Simulation summary

formula & symmetry & functional & difference between the lowest direct and fundamental band gaps (E$_{dir}$ − E$_{g}$) in DD-r2SCANH [eV] \\
\hline
C$_{10}$H$_{17}$ & P$\bar{1}$, no. 2 & DD-r2SCANH & 0.05 \\
YGeAsO$_{6}$ & P312, no. 149 & DD-r2SCANH with spin-orbit coupling & 0.27 \\
ScAgP$_{2}$S$_{6}$ & P$\bar{3}$1c, no. 163 & DD-r2SCANH with spin-orbit coupling & 0.03 \\
2H-molybdenum disulfide & P6$_{3}$/mmc, no. 194 & DD-r2SCANH with spin-orbit coupling & 0.63 \\
ZrPtO$_{4}$ & Cmmm, no. 65 & DD-r2SCANH with spin-orbit coupling & 0.01 \\
MoCdSeO$_{6}$ & P2$_{1}$2$_{1}$2, no. 18 & DD-r2SCANH with spin-orbit coupling & 0.12 \\
tungsten trioxide (WO$_{3}$) & P31m, no. 157 & DD-r2SCANH with spin-orbit coupling & 0.58 \\
Ga$_{3}$Na$_{4}$Ge$_{3}$O$_{12}$Br & P$\bar{4}$3n, no. 218 & DD-r2SCANH with spin-orbit coupling & 0.00 \\
IrAsS & R3m, no. 160 & DD-r2SCANH with spin-orbit coupling & 1.05 \\
TiSnO4 & Cmmm & DD-r2SCANH with spin-orbit coupling & 0.00 \\
defect chalcopyrite ZnGa2Te4 & I-4 & DD-r2SCANH with spin-orbit coupling & 0.21 \\
SnRb$_{5}$P$_{3}$ & Pnma, no. 62 & DD-r2SCANH with spin-orbit coupling & 0.00 \\
MgZnF4 & I-4m2 & DD-r2SCANH with spin-orbit coupling & 1.13 \\
AlSi2ON3 & P21/m & DD-r2SCANH & 0.00 \\
SnTiPb$_{2}$O$_{6}$ & P4mm, no. 99 & DD-r2SCANH with spin-orbit coupling & 0.00 \\
antimony telluroiodide (SbTeI) & C2/m, no. 12 & DD-r2SCANH with spin-orbit coupling & 0.37 \\